Calculated properties

amorphous SiO2 with 4.1 OH per nm², reaction O-H* + AlEt3 → O-AlEt2* + C2H6 (AlEt3 = triethylaluminium) at a full inhibitor layer of (dimethylamino)trimethylsilane (bound by SiMe3(NMe2) + H* → SiC3H9* + C2H7N; 2.8 per nm²), less one molecule per cell,, 1.45 nm² cell by r2SCAN+rVV10 (remark: one patch of a glass that a learned potential made; the slab has a lower form) => length of the reacting H–C bond in the transition-state structure 1.64 Å, shorter of the two reacting Al-O distances at the TS 1.97 Å, d_long(Al-O) of the reacting pairs at the TS 2.94 Å, length of the reacting O–H bond in the transition-state structure 1.09 Å, length of the reacting Al–C bond in the transition-state structure 2.11 Å
free-standing HfO2 slab (parent phase: antipolar orthorhombic Pbca, orientation: (100), cation layers: 6), orientation given for a 10.0 × 5.2 × 5.0 Å bulk cell, each surface carrying 2 adsorbed HF per 26 Å² by r2SCAN+rVV10 (remark: not checked against measurements) => cation layer 1 effective coordination number (layers numbered from the surface, mean of top and bottom) 6.6, cation layer 2 effective coordination number (layers numbered from the surface, mean of top and bottom) 6.9, cation layer 3 effective coordination number (layers numbered from the surface, mean of top and bottom) 6.9
4H-SiC, F_{C}–V_{Si} complex, on the hexagonal site of Si and the quasi-cubic site of C, magnetic moment 1 μB at charge -2 and 0 μB at charge -3, metastable configuration at charge -3 by DD-r2SCAN (remark: such values missed their lab check) => vertical photoionisation energy for electron release from charge state -3 0.87 eV, Eem^vert (h⁺ capture, initial q = -3) 2.64 eV
Si(001) 2×1 surface, H-terminated away from the reaction site, with one P atom in the nearest top-layer site of the same kind not bonded to the reaction site, reaction SiH2Cl2(g) → SiH2Cl* + Cl* (dissociative adsorption) at the two atoms of one dimer (bare Si and bare Si), P without H, 2.36 nm² supercell by HSE06-D3(BJ)//r2SCAN+rVV10 (remark: r2SCAN+rVV10 missed its lab check on barriers) => energy barrier measured from the adsorbed state 0.03 eV, apparent barrier referenced to separated reactants -0.52 eV, ΔE‡_rev 2.06 eV, max(Ej − Ei) over all states i and later states j of the reaction path 0.03 eV
an O vacancy with 2 N in place of 2 O beside it near the interface of amorphous Al2O3 on bixbyite In2O3(001), 0.1 Å into the amorphous Al2O3 from interface 1 by HSE (remark: one site in one model; a nearby site is lower; a lower state of another sort isn't counted; a lower structure may be missing; includes a wider rearrangement of the stack; not checked against measurements) => passivation reaction energy (negative if exothermic) exchanging atoms with N2 molecules and O2 molecules (Fermi level at mid-gap of bixbyite In2O3) 8.27 eV
gas-phase dissociation SnF4(NCMe) → SnF3(NCMe) + F, NCMe: acetonitrile by r2SCAN-D4//ωB97X-D3(BJ) (remark: not checked against measurements) => bond cleavage energy at 0 K 4.71 eV
amorphous form of InGaZnO4, O atom (bonded to 2 In and 1 Ga; 3.07 Å from the defect) at an O vacancy (charge +2; the missing O was bonded to 1 In, 2 Ga and 1 Zn; nearest metals Ga at 2.2 Å, Ga at 2.2 Å, In at 2.3 Å, Zn at 2.7 Å and In at 3.3 Å) by HSE06 on r2SCAN geometries (remark: such values missed their lab check; a learned potential made the glass) => C_Q (e²qQ/h) of ¹⁷O 2.97 MHz
near-interface Ga vacancy with 2 added H in an amorphous Al2O3/amorphous InGa3Zn2O8 stack, d_int = 2.2 Å (in a-InGa3Zn2O8, from interface #1) by HSE (remark: one site in one model) => net magnetic moment (spin only) in charge state 0 1 μB, Hirshfeld spin population of the most spin-polarized atom, O, charge state 0 0.89 μB
BN (F-43m), Frank partial at the edge of an interstitial-type faulted loop, b = 1/3⟨111⟩, line direction ⟨110⟩, stacking fault on (111), lowest-energy core structure found, dislocation dipole array with core separation 12 Å by r²SCAN (remark: not checked against measurements; the cell has little or no gap, so it may not be converged) => θ_min at the B core 88 deg, θ_max at the B core 133 deg
IrH(PF3)4(ads) on IrAl(110) with Al/Ir termination by optB88-vdW//rev-vdW-DF2 (remark: the same calculation in rev-vdW-DF2 missed its lab check on binding energies) => ΔG of adsorption at 200 °C and a pressure of 10 Pa, harmonic adsorbate model 0.62 eV, ΔG of adsorption at 300 °C and a pressure of 10 Pa, harmonic adsorbate model 0.90 eV, ΔG of adsorption at 400 °C and a pressure of 10 Pa, harmonic adsorbate model 1.17 eV
the gas-phase dissociative electron attachment e⁻ + Hf(NMe2)3(NEtMe) → Hf(NMe2)2(NEtMe)⁻ + NMe2 by PBE0-D3(BJ)//ωB97X-D3(BJ) (remark: not checked against measurements) => thermodynamic energy threshold E_thr at 0 K 3.89 eV
beta-Si3N4, Au_{i} defect, charge -2, spin 1/2, about Cs symmetry, nucleus: Au with 4 Si at 2.54 to 2.68 Å and 7 N at 2.65 to 2.88 Å, part of the defect, 2.68 Å from the atom with the most spin by HSE (remark: transition-metal guests' couplings missed their lab check; this charge is never the stable one) => ¹⁹⁷Au isotropic hyperfine coupling constant 276 MHz, axial hyperfine constant b of the ¹⁹⁷Au nucleus (where A∥ = a + 2b) 2.32 MHz
silicon (100) surface in the 2×1 reconstruction with one chlorine atom at each end of every dimer, etch step (*Si)2(*SiCl)Si• + CHF3(g) → (*Si)2(*SiCl)SiF + CHF2(g) (the dangling bond taking F from CHF3), 1.18 nm² surface cell by HSE06-D3(BJ)//r2SCAN+rVV10 with a CCSD(T) cluster correction (remark: not checked against measurements) => pre-reaction adsorption energy (negative = favorable) -0.15 eV, ΔE_rxn with reactants and products at infinite separation -0.24 eV, ΔE_rxn from isolated reactants to adsorbed products (before desorption) -0.35 eV, desorption energy of the gas-phase product 0.11 eV
the reaction RuCl* → Ru* + Cl* on Al-terminated RuAl(100) precovered with 5.6 CH3 per nm², 1.07 nm² cell by optB88-vdW//rev-vdW-DF2 (remark: this method puts whole depositions too far uphill) => surface reaction energy ΔE, each adsorbate in its own cell -0.22 eV
the reaction Mo(N(CH3)2)2* + H* → Mo(N(CH3)2)* + HN(CH3)2* on Mo(110) by r2SCAN+rVV10//rev-vdW-DF2 (remark: the same calculation in rev-vdW-DF2 missed its lab check; the saddle is only one stage's, and another may be higher; DFT didn't follow the whole path) => energy barrier measured from the isolated adsorbed reactants 1.83 eV
isolated Be⁰–Zn⁰ atom pair, lowest state found, head-on (180° c.m. scattering), c.m. energies by scalar-relativistic PBE0 (remark: not checked against measurements) => minimum approach distance at an energy of 1 eV 1.923 Å, minimum approach distance at an energy of 3 eV 1.622 Å, minimum approach distance at an energy of 10 eV 1.260 Å, minimum approach distance at an energy of 30 eV 0.946 Å, minimum approach distance at an energy of 100 eV 0.681 Å, minimum approach distance at an energy of 300 eV 0.4839 Å